DFT results

According to harmonic transition-state theory on rev-vdW-DF2, the reaction SiHBr3* → SiHBr2* + Br* on Si-terminated ZrSi2(021) (axes c < a < b) (remark: this method missed its lab check on barriers; the saddle is mainly another motion than the bond's breaking) has a log10 of the forward rate constant in s⁻¹ (200 °C) of 11.1, a log10 of the forward rate constant in s⁻¹ (300 °C) of 11.4, a log10 of the forward rate constant in s⁻¹ (400 °C) of 11.5, a log10 of the backward rate constant in s⁻¹ (300 °C, per site at unit coverages) of -3.7 and a log10 of the reaction probability per collision from the gas (300 °C) of -1.3.
According to harmonic transition-state theory on optB88-vdW//rev-vdW-DF2, the reaction Al(Me-amd)* → Al* + Me-amd* on Al/Cu-terminated η2-CuAl(001) (axes b < c < a) (Me-amd: N,N'-dimethylacetamidinate) (remark: the same calculation in rev-vdW-DF2 missed its lab check on barriers; the barrier may be far too high, as the path may not begin at the reactant's lowest pose; DFT didn't follow the whole path) has a log10 of the forward rate constant in s⁻¹ (200 °C) of 8.2, a log10 of the forward rate constant in s⁻¹ (300 °C) of 9.2, a log10 of the forward rate constant in s⁻¹ (400 °C) of 9.9 and a log10 of the backward rate constant in s⁻¹ (300 °C, per site at unit coverages) of 4.9.
According to harmonic transition-state theory on optB88-vdW//rev-vdW-DF2, the splitting of surface-bound RhO into adsorbed rhodium and oxygen atoms on Rh(100) (remark: the same calculation in rev-vdW-DF2 missed its lab check on barriers) has a log10 of the forward rate constant in s⁻¹ (200 °C) of 10.6, a log10 of the forward rate constant in s⁻¹ (300 °C) of 11.0, a log10 of the forward rate constant in s⁻¹ (400 °C) of 11.3 and a log10 of the backward rate constant in s⁻¹ (300 °C, per site at unit coverages) of 9.1.
At the harmonic transition-state theory on r2SCAN+rVV10//rev-vdW-DF2 level, the decomposition of SiCl2CH3* to SiClCH3* and Cl* on the Sc/Si-terminated (010) surface of ScSi indexed with c < a < b (remark: the same calculation in rev-vdW-DF2 missed its lab check on barriers; no saddle was found on the path; a reactant or product has no intact minimum; further bonds break past the saddle) shows a log10 of the forward rate constant in s⁻¹ (200 °C) of 12.9, a log10 of the forward rate constant in s⁻¹ (300 °C) of 13.0 and a log10 of the forward rate constant in s⁻¹ (400 °C) of 13.1.
According to harmonic transition-state theory on RPBE//rev-vdW-DF2, the surface reaction between Al(CH3)3* and WO2Cl2* giving Al(CH3)3Cl* and WO2Cl* on tungsten (110) (remark: a pose with a barely broken bond is lower; close to its periodic image, so may depend on the cell's size; only an estimate, as no saddle converged; further bonds break past the saddle) has a log10 of the forward rate constant in s⁻¹ (200 °C, per site at unit coverages) of -6.9, a log10 of the forward rate constant in s⁻¹ (300 °C, per site at unit coverages) of -3.4 and a log10 of the forward rate constant in s⁻¹ (400 °C, per site at unit coverages) of -0.9.
At the harmonic transition-state theory on optB88-vdW//rev-vdW-DF2 level, the reaction Si2Cl6* → SiCl2SiCl3* + Cl* on Si-terminated C54-TiSi2(111) precovered with 3.3 (Cp) per nm² (1.82 nm² cell) (remark: the same calculation in rev-vdW-DF2 missed its lab check on clean surfaces' barriers; the barrier may be too high, as the path starts above the reactants' lowest state; the barrier may be too low, as DFT didn't follow the whole path; may be too fast, as any rise to the separated fragments isn't counted) shows a log10 of the forward rate constant in s⁻¹ (200 °C) of -1.4, a log10 of the forward rate constant in s⁻¹ (300 °C) of 1.1, a log10 of the forward rate constant in s⁻¹ (400 °C) of 2.9 and a log10 of the reaction probability per collision from the gas (300 °C, if the layer doesn't block it) of -9.2.
At the harmonic transition-state theory on optB88-vdW//rev-vdW-DF2 level, the reaction Ru(Me-amd)2(CO)2* → Ru(Me-amd)(CO)2* + Me-amd* on Ru(10-15) precovered with 11.8 H per nm² (1.69 nm² cell, Me-amd: N,N'-dimethylacetamidinate) (remark: the same calculation in rev-vdW-DF2 missed its lab check on clean surfaces' barriers; an adsorbed state may be short-lived; the barrier may be far too high, as the path may not begin at the reactant's lowest pose; the saddle has no imaginary mode on a rigid slab; may be too fast, as any rise to the separated fragments isn't counted) shows a log10 of the forward rate constant in s⁻¹ (200 °C) of 7.8, a log10 of the forward rate constant in s⁻¹ (300 °C) of 8.8 and a log10 of the forward rate constant in s⁻¹ (400 °C) of 9.5.
According to harmonic transition-state theory on r2SCAN+rVV10//rev-vdW-DF2, the decomposition of NH3* to NH2* + H* over Al/Co-terminated CoAl(110) in the presence of coadsorbed Al(CH3) (6.6 nm⁻²) (slab cell with a surface area of 0.91 nm²) (remark: the same calculation in rev-vdW-DF2 missed its lab check on clean surfaces' barriers; the layer rearranges into a higher form than its reference, and a lower one may exist; the slab's lower magnetic state isn't used) has a log10 of the forward rate constant in s⁻¹ (200 °C) of 4.3, a log10 of the forward rate constant in s⁻¹ (300 °C) of 5.8, a log10 of the forward rate constant in s⁻¹ (400 °C) of 6.8, a log10 of the backward rate constant in s⁻¹ (300 °C, per site at unit coverages) of 2.1 and a log10 of the reaction probability per collision from the gas (300 °C, if the layer doesn't block it) of -7.0.
At the harmonic transition-state theory on RPBE//rev-vdW-DF2 level, the reaction Ru(acac)2(CO)2* → Ru(CH3C(O)CC(CH3)O)(acac)(CO)2* + H* on Ru/Si-terminated CsCl-type RuSi(110) (acac: acetylacetonate) (remark: the reactant is unbound in this method, so this means little) shows a log10 of the forward rate constant in s⁻¹ (200 °C) of -0.4, a log10 of the forward rate constant in s⁻¹ (300 °C) of 2.0 and a log10 of the forward rate constant in s⁻¹ (400 °C) of 3.6.
According to harmonic transition-state theory on r2SCAN+rVV10//rev-vdW-DF2, the decomposition of surface-bound Ta(CH3)3Cl2 to surface-bound Ta(CH2)(CH3)2Cl2 and H on Si-terminated TaSi2(10-12) bearing an H precoverage of 13.8 per nm² (slab cell with a surface area of 1.53 nm²) (remark: the same calculation in rev-vdW-DF2 missed its lab check on clean surfaces' barriers; the surface itself rearranges; may be too fast, as any rise to the separated fragments isn't counted) has a log10 of the forward rate constant in s⁻¹ (200 °C) of -7.1, a log10 of the forward rate constant in s⁻¹ (300 °C) of -3.8, a log10 of the forward rate constant in s⁻¹ (400 °C) of -1.5 and a log10 of the reaction probability per collision from the gas (300 °C, if the layer doesn't block it) of -16.4.
According to harmonic transition-state theory on r2SCAN+rVV10//rev-vdW-DF2, the surface reaction MoF6(ads) + SiCl3(ads) → MoF5(ads) + SiCl3F(ads) on Si-terminated Mo5Si3(110) (remark: the same calculation in rev-vdW-DF2 missed its lab check on barriers; further bonds break past the saddle) has a log10 of the forward rate constant in s⁻¹ (200 °C, per site at unit coverages) of -6.1, a log10 of the forward rate constant in s⁻¹ (300 °C, per site at unit coverages) of -2.7, a log10 of the forward rate constant in s⁻¹ (400 °C, per site at unit coverages) of -0.4 and a log10 of the backward rate constant in s⁻¹ (300 °C, per site at unit coverages) of -6.7.
At the harmonic transition-state theory on r2SCAN+rVV10//rev-vdW-DF2 level, the reaction Al(N(CH3)2)2Cl* → Al(N(CH3)2)Cl* + N(CH3)2* on Al-terminated NiAl(100) (remark: the same calculation in rev-vdW-DF2 missed its lab check on barriers) shows a log10 of the forward rate constant in s⁻¹ (200 °C) of 4.0, a log10 of the forward rate constant in s⁻¹ (300 °C) of 5.7, a log10 of the forward rate constant in s⁻¹ (400 °C) of 6.9, a log10 of the backward rate constant in s⁻¹ (300 °C, per site at unit coverages) of 5.3 and a log10 of the reaction probability per collision from the gas (300 °C) of 0.0.
According to harmonic transition-state theory on rev-vdW-DF2, cyclo[CH(SiI2)CHCHCHCH](ads) → Cp(ads) + SiI2(ads) on NiSi(010) with Ni/Si termination (b < a < c setting) (remark: this method missed its lab check on barriers; a bond is so stretched that an adsorbate may be little more than its pieces; the barrier may be far too high, as the path may not begin at the reactant's lowest pose) has a log10 of the forward rate constant in s⁻¹ (200 °C) of 2.4, a log10 of the forward rate constant in s⁻¹ (300 °C) of 4.3 and a log10 of the forward rate constant in s⁻¹ (400 °C) of 5.6.
According to harmonic transition-state theory on RPBE//rev-vdW-DF2, SiHCl3* → SiHCl2* + Cl* on Br-precovered, Si-terminated Mo3Si(110) (7.4 Br/nm²) (slab cell with a surface area of 1.35 nm²) (remark: the barrier may be too high, as the path starts above the reactants' lowest state; the layer rearranges into a higher form than its reference, and a lower one may exist; a lower path may have been missed; the reactant is unbound in this method, so this means little) has a log10 of the forward rate constant in s⁻¹ (200 °C) of -25.0, a log10 of the forward rate constant in s⁻¹ (300 °C) of -18.7 and a log10 of the forward rate constant in s⁻¹ (400 °C) of -14.2.
At the harmonic transition-state theory on optB88-vdW//rev-vdW-DF2 level, N(CH3)3 release from AlH3(N(CH3)3)* on Mo(110) precovered with 5.3 Br per nm², leaving AlH3* and N(CH3)3* (slab cell with a surface area of 1.12 nm²) (remark: the same calculation in rev-vdW-DF2 missed its lab check on clean surfaces' barriers; the layer rearranges into a higher form than its reference, and a lower one may exist; it may split as it lands; only an estimate, as no saddle converged; may be too fast, as any rise to the separated fragments isn't counted) shows a log10 of the forward rate constant in s⁻¹ (200 °C) of -3.9, a log10 of the forward rate constant in s⁻¹ (300 °C) of -0.7 and a log10 of the forward rate constant in s⁻¹ (400 °C) of 1.5.
At the harmonic transition-state theory on RPBE//rev-vdW-DF2 level, the reaction NiH(tmeda)Cl* + H* → Ni(tmeda)Cl* + H2* on Al-terminated Ni2Al3(10-11) (tmeda: tetramethylethylenediamine) shows a log10 of the forward rate constant in s⁻¹ (200 °C, per site at unit coverages) of -1.4, a log10 of the forward rate constant in s⁻¹ (300 °C, per site at unit coverages) of 1.2, a log10 of the forward rate constant in s⁻¹ (400 °C, per site at unit coverages) of 3.1 and a log10 of the backward rate constant in s⁻¹ (300 °C, per site at unit coverages) of 2.9.
According to harmonic transition-state theory on RPBE//rev-vdW-DF2, bond scission in Co(CH2CHCH2)(CO)3* to give Co(CO)3* and CH2CHCH2* on Si-terminated CoSi2(111) with a pre-existing H adlayer of 8.1 atoms per nm² (slab cell with a surface area of 1.49 nm²) (remark: the layer has a lower arrangement that the search missed; a lower path may have been missed; may be too fast, as any rise to the separated fragments isn't counted; the reactant is unbound in this method, so this means little) has a log10 of the forward rate constant in s⁻¹ (200 °C) of 10.2, a log10 of the forward rate constant in s⁻¹ (300 °C) of 10.9 and a log10 of the forward rate constant in s⁻¹ (400 °C) of 11.4.
According to harmonic transition-state theory on RPBE//rev-vdW-DF2, the reaction Ta(CH3NCH2)(N(CH3)2)4* → Ta(N(CH3)2)4* + CH3NCH2* on N-terminated ε-TaN(10-11) has a log10 of the forward rate constant in s⁻¹ (200 °C) of 11.8, a log10 of the forward rate constant in s⁻¹ (300 °C) of 12.1, a log10 of the forward rate constant in s⁻¹ (400 °C) of 12.2 and a log10 of the backward rate constant in s⁻¹ (300 °C, per site at unit coverages) of -8.0.
According to harmonic transition-state theory on optB88-vdW//rev-vdW-DF2, the dissociation of adsorbed CH3OH into adsorbed CH3O and H on Ir(111) at an EtCp precoverage of 1.9 nm⁻² (slab cell with a surface area of 1.61 nm²) (remark: the same calculation in rev-vdW-DF2 missed its lab check on clean surfaces' barriers) has a log10 of the forward rate constant in s⁻¹ (200 °C) of 5.9, a log10 of the forward rate constant in s⁻¹ (300 °C) of 6.9, a log10 of the forward rate constant in s⁻¹ (400 °C) of 7.5 and a log10 of the backward rate constant in s⁻¹ (300 °C, per site at unit coverages) of 9.1.
According to harmonic transition-state theory on RPBE//rev-vdW-DF2, TaBr(ads) → Ta(ads) + Br(ads) on Al3Ta(110) (Al termination) with 6.5 Al nm⁻² preadsorbed (slab cell with a surface area of 1.4 nm²) (remark: the barrier may be too high, as the path starts above the reactants' lowest state; the surface itself rearranges) has a log10 of the forward rate constant in s⁻¹ (200 °C) of 0.8, a log10 of the forward rate constant in s⁻¹ (300 °C) of 2.8 and a log10 of the forward rate constant in s⁻¹ (400 °C) of 4.2.
According to harmonic transition-state theory on rev-vdW-DF2, the reaction SiCl4* → SiCl3* + Cl* on Ni-terminated δ-Ni2Si(100) (axes b < a < c) precovered with 5.7 Cl per nm² (slab cell with a surface area of 1.05 nm²) (remark: this method missed its lab check on clean surfaces' barriers; DFT didn't follow the whole path; may be too fast, as any rise to the separated fragments isn't counted) has a log10 of the forward rate constant in s⁻¹ (200 °C) of 4.4, a log10 of the forward rate constant in s⁻¹ (300 °C) of 5.7 and a log10 of the forward rate constant in s⁻¹ (400 °C) of 6.6.
According to harmonic transition-state theory on RPBE//rev-vdW-DF2, the reaction Al(N(CH3)2)Cl* → AlCl* + N(CH3)2* on Al/Cu-terminated θ-CuAl2(101) has a log10 of the forward rate constant in s⁻¹ (200 °C) of 7.9, a log10 of the forward rate constant in s⁻¹ (300 °C) of 8.9, a log10 of the forward rate constant in s⁻¹ (400 °C) of 9.6 and a log10 of the backward rate constant in s⁻¹ (300 °C, per site at unit coverages) of 9.1.
At the harmonic transition-state theory on r2SCAN+rVV10//rev-vdW-DF2 level, the reaction Ti(CH3CH(CH2)O)(CH3CH(CH3)O)* → Ti(CH3CH(CH3)O)* + CH3CH(CH2)O* on Si/Ti-terminated Ti5Si3(0001) (remark: the same calculation in rev-vdW-DF2 missed its lab check on barriers; run without spin, with rev-vdW-DF2's change with spin added; the program warned about an electronic state) shows a log10 of the forward rate constant in s⁻¹ (200 °C) of -5.3, a log10 of the forward rate constant in s⁻¹ (300 °C) of -2.0, a log10 of the forward rate constant in s⁻¹ (400 °C) of 0.3 and a log10 of the backward rate constant in s⁻¹ (300 °C, per site at unit coverages) of 2.4.
According to harmonic transition-state theory on RPBE//rev-vdW-DF2, the reaction MoF2* + H* → MoF* + HF* on Mo/Si-terminated tetragonal MoSi2(110) (remark: the saddle is only one stage's, and another may be higher; DFT didn't follow the whole path) has a log10 of the forward rate constant in s⁻¹ (200 °C, per site at unit coverages) of 2.4, a log10 of the forward rate constant in s⁻¹ (300 °C, per site at unit coverages) of 4.4, a log10 of the forward rate constant in s⁻¹ (400 °C, per site at unit coverages) of 5.8 and a log10 of the backward rate constant in s⁻¹ (300 °C, per site at unit coverages) of 12.1.